DFT results

formula & system & theory & remark & result \\
\hline
tetragonal ZrO2:Ge (P42/nmc, Ge at 25% of cations) & σ = 0, single SQS configuration, Zr24Ge8O64 & r²SCAN+rVV10 & the tetragonal cell is distorted, and is tetragonal only on average & effective coordination number (ECN) of Ge 4.5; average bond length of Ge 1.824 Å; effective coordination number (ECN) of Zr 6.3; average bond length of Zr 2.130 Å; effective coordination number (ECN) of O 2.5; average bond length of O 2.007 Å \\
tetragonal Hf0.5Zr0.5O2:Ge (P42/nmc, Ge at 6.25% of cations) & in-plane cell vectors of the polar phase's (001) plane scaled by 0% biaxial strain, own orientation of lowest energy, one special quasi-random Hf15Zr15Ge2O64 cell & r²SCAN+rVV10 & the tetragonal cell is distorted, and is tetragonal only on average & effective coordination number (ECN) of Ge 4.0; average bond length of Ge 1.783 Å; effective coordination number (ECN) of Hf 6.1; average bond length of Hf 2.110 Å; effective coordination number (ECN) of Zr 6.5; average bond length of Zr 2.142 Å \\
m-phase ZrO2 (P21/c) with a germanium content of 6.25% of all cations & in-plane cell vectors of the polar phase's (001) plane scaled by +3% biaxial strain, own orientation of lowest energy, one special quasi-random Zr30Ge2O64 cell & r²SCAN+rVV10 & - & effective coordination number (ECN) of Ge 5.0; average bond length of Ge 1.894 Å; effective coordination number (ECN) of Zr 6.4; average bond length of Zr 2.137 Å; effective coordination number (ECN) of O 3.2; average bond length of O 2.120 Å \\
Ge:Hf0.5Zr0.5O2 in the non-polar Pbcn phase, 3.12% Ge on cation sites & σ = 0, single SQS configuration, Zr16Hf15GeO64 & r²SCAN+rVV10 & - & effective coordination number (ECN) of Ge 5.9; average bond length of Ge 1.927 Å; effective coordination number (ECN) of Hf 5.8; average bond length of Hf 2.080 Å; effective coordination number (ECN) of Zr 5.8; average bond length of Zr 2.095 Å \\
perovskite CaGeO3 & stress-free, space group Pnma & r²SCAN+rVV10 & not checked against measurements & ECN of Ge 6; maximum displacement of germanium atoms from their ideal sites 0.00 Å; maximum displacement of oxygen atoms from their ideal sites 0.38 Å \\
a (100) superlattice of rutile TiO2 and GeO2 & 1 and 3 cation planes in turn, stress-free, space group P2/m & r²SCAN+rVV10 & not checked against measurements & ECN of Ge 6; maximum displacement of germanium atoms from their ideal sites 0.05 Å; maximum displacement of oxygen atoms from their ideal sites 0.06 Å \\
TiO2:Ge (rutile, 2 Ge_Ti in 8 f.u.) & one special quasirandom structure, stress-free, monoclinic Cm & r²SCAN+rVV10 & not checked against measurements & ECN of Ge 6; maximum displacement of germanium atoms from their ideal sites 0.02 Å; maximum displacement of oxygen atoms from their ideal sites 0.07 Å \\
superlattice built from repeated rutile TiO2/GeO2 (101) bilayers & 1/1 cation-plane stacking, zero stress, P21/c symmetry & r²SCAN+rVV10 & not checked against measurements & ECN of Ge 6; maximum displacement of germanium atoms from their ideal sites 0.00 Å; maximum displacement of oxygen atoms from their ideal sites 0.06 Å \\